Computed values

PBE+D3 predicts that a (100) film of Mg3Zn2O5 (about 13 Å thick ({211} on the underlying cubic axes)) has a work function of 5.24 eV.
r2SCAN gives the (11$\bar{2}$0) facet of TaWMoP$_{3}$ [P3m1] (9.7 Å film) a work function of 4.43 eV.
PBE predicts that the (11$\bar{2}$0) facet of EuMnO$_{2}$ [R$\bar{3}$m] (3.4 Å film) (remark: not the ground state) has a work function of 2.20 eV.
PBEsol gives the (100) facet of Zr$_{2}$Si (dizirconium silicide) [I4/mcm] (6.6 Å film) a work function of 2.83 eV.
PBEsol predicts that the (100) surface of Ta2Nb3WC6 [C2/m] (9.4 Å film) has a work function of 4.15 eV.
When Co (fcc, Fm-3m) is measured, the work function is 5 eV. PBEsol gives the (110) facet of fcc cobalt (3.7 Å film) a work function of 4.48 eV.
LDA predicts that a free-standing 2D crystal of Fe$_{2}$SeS has a work function of 4.51 eV.
PBEsol predicts that the (110) facet of ZrTiN$_{2}$ [P4/mmm] (4.5 Å film) has a work function of 2.51 eV.
r2SCAN predicts that the (100) surface of Ru3RhCo2Al6 [P2/m] (12.4 Å film) has a work function of 4.81 eV.
PBE predicts that the (100) facet of W$_{4}$BO [I$\bar{4}$m2] (4.4 Å film) has a work function of 4.18 eV.
PBE gives the (10$\bar{1}$0) facet of NiAs-type chromium antimonide (13.7 Å film) a work function of 4.76 eV.
PBE predicts that the (010) facet of MgLa$_{6}$In [Cm] (3.8 Å film) has a work function of 2.91 eV.
BLYP predicts that the (11$\bar{2}$0) facet of NbWCN [P3m1] (7.4 Å film) has a work function of 3.66 eV.
BLYP gives the (110) facet of IrNiCuAl$_{3}$ [P4mm] (4.2 Å film) a work function of 4.24 eV.
PBE predicts that the (111) surface of MgIn3 [Pm-3m] (10.7 Å film) has a work function of 3.84 eV.
PBEsol gives the (100) surface of SrCa5 [C2/m] (6.5 Å film) a work function of 1.49 eV.
PBEsol predicts that the (110) facet of CrFeRh$_{2}$ [Pmmm] (4.2 Å film) (remark: doubtful) has a work function of 4.97 eV.
In the lab, La (α, hexagonal, P63/mmc) shows a work function of 3.5 eV. PBE predicts that the (0001) facet of hexagonal close-packed lanthanum (12.1 Å film) has a work function of 3.21 eV.
PBE gives the (100) facet of GeAs (germanium arsenide) [I4mm] (16.8 Å film) a work function of 4.79 eV.
LDA predicts that a free-standing 2D crystal of HfSnSe$_{2}$Te$_{2}$ [Pm] (1 layer) (remark: doubtful) has a work function of 5.66 eV.
r2SCAN predicts that the (100) facet of FeB-type hafnium monosilicide (6.8 Å film) has a work function of 2.77 eV.
BLYP gives a slab model of the (0001) surface of Al (aluminum) (about 7 Å thick, with In for the outermost Al) (remark: doubtful) a work function of 3.54 eV.
r2SCAN predicts that the (010) facet of rammelsbergite (nickel diarsenide) [Pnnm] (8.6 Å film) has a work function of 5.02 eV.
r2SCAN gives the (0001) facet of W$_{3}$Re [R$\bar{3}$m] (4.5 Å film) a work function of 4.09 eV.
optB86b-vdW predicts that the (001) surface of TiSe [Pnma] (12.5 Å film) (remark: doubtful: this method may have relaxed the cell to another structure than the given one) has a work function of 4.18 eV.
r2SCAN gives the (11-20) surface of NiCu [P-6m2] (7.4 Å film) a work function of 4.38 eV.
PBEsol gives the (111) surface of L12 ScIr3 [Pm-3m] (4.5 Å film) a work function of 4.41 eV.
Experiment gives TiN (Fm-3m) a work function of 4.5 eV (approximate value). LDA gives the (001) surface of rock-salt TiN [Fm-3m] (8.3 Å film) a work function of 3.08 eV.
vdW-DF2 predicts that the (11$\bar{2}$0) facet of VTiCN [R3m] (4.4 Å film) has a work function of 3.92 eV.
r2SCAN+rVV10 gives a free-standing 2D crystal of SnMoSSe$_{3}$ [Cm] (2 layers) a work function of 5.56 eV.
r2SCAN predicts that the (100) surface of YTaGa6 [I4mm] (8.0 Å film) (remark: doubtful: the cells may differ in a second way, such as a distortion that only some of them made, so their differences needn't come from the stated change) has a work function of 4.16 eV.
r2SCAN gives the (010) surface of TiVSi4 [Amm2] (5.2 Å film) a work function of 4.56 eV.